Calculated properties

| Formula | Space group | Method | Remark | ΔH_mix relative to ZnHfN2 (I-42d) and MgHfN2 (I-42d) [meV/atom] |
|---|---|---|---|---|
| MgZnHf2N4 | C2 | DFT (LDA) | doubtful: it includes the strain energy of another functional's geometry | 1.913 |